{"compound": "tetragonal Lu2SbO2", "space_group": "I4/mmm", "method": "DFT (r2SCAN)", "remark": "doubtful: it includes the strain energy of another functional's geometry", "ΔHf [eV/atom]": -2.92}
{"compound": "hexagonal Ni3Co3Mo2", "space_group": "P-6m2", "method": "DFT (PBEsol)", "ΔHf [eV/atom]": -0.09}
{"compound": "orthorhombic Ag2BaSiS3Se", "space_group": "Cmc2_1", "method": "MACE-MPA-0 (machine-learned potential)", "ΔHf [eV/atom]": -0.87}
{"compound": "orthorhombic GaCu3Ti2", "space_group": "Cmmm", "method": "optB88-vdW", "remark": "doubtful: it includes the strain energy of another functional's geometry", "ΔHf [eV/atom]": -0.09}
{"compound": "rhombohedral ZnRhSr2", "space_group": "R3m", "method": "DFT (r2SCAN)", "ΔHf [eV/atom]": -0.38}
{"compound": "trigonal Sc2Ge2O5", "space_group": "P-3m1", "method": "DFT (r2SCAN)", "remark": "doubtful: it includes the strain energy of another functional's geometry", "ΔHf [eV/atom]": -2.26}
{"compound": "Cu3RuF7", "space_group": "Cm", "method": "DFT (PBEsol)", "ΔHf [eV/atom]": -1.26}
{"compound": "Rb4BeAsP", "space_group": "R3m", "method": "PET-OMAD-S (machine-learned potential)", "ΔHf [eV/atom]": -0.34}
{"compound": "rhombohedral PdSrBr6", "space_group": "R-3", "method": "DFT (r2SCAN)", "ΔHf [eV/atom]": -1.16}
{"compound": "orthorhombic Sn2Mn2LaN", "space_group": "Cmmm", "method": "PET-OMat-S (machine-learned potential)", "ΔHf [eV/atom]": -0.34}
{"compound": "1T-silicon ditelluride", "space_group": "P-3m1", "method": "RPA@r2SCAN", "ΔHf [eV/atom]": 0.04}
{"compound": "rhombohedral Cu3K2RbAs2", "space_group": "R-3m", "method": "DFT (LDA)", "remark": "doubtful: it includes the strain energy of another functional's geometry", "ΔHf [eV/atom]": -0.27}
{"compound": "Ti2CN", "space_group": "C2/m", "method": "DFT (LDA)", "remark": "doubtful: it includes the strain energy of another functional's geometry", "ΔHf [eV/atom]": -1.73}
{"compound": "tetragonal CuNiCo5", "space_group": "I4mm", "method": "PET-OMat-S (machine-learned potential)", "ΔHf [eV/atom]": 0.05}
{"compound": "rhombohedral InKO2", "space_group": "R-3m", "method": "optPBE-vdW", "ΔHf [eV/atom]": -1.47}
{"compound": "tetragonal VCo2GeSi2", "space_group": "P4/mmm", "method": "DFT (LDA)", "remark": "doubtful: it includes the strain energy of another functional's geometry", "ΔHf [eV/atom]": -0.34}